crystal; case; functional; Bader charge of the reacting Ir atom at the transition state [e]; Bader charge of the reacting Ru atom at the transition state [e]; Bader charge of the reacting C atom at the transition state [e]
clean Ir(111) surface; reaction Ru(tmm)(CO)3 → Ru(tmm)(CO)2* + CO* (Ru(tmm)(CO)3 = tricarbonyl(trimethylenemethane)ruthenium), 1.02 nm² supercell; r²SCAN+rVV10; 0.04; 0.72; 0.92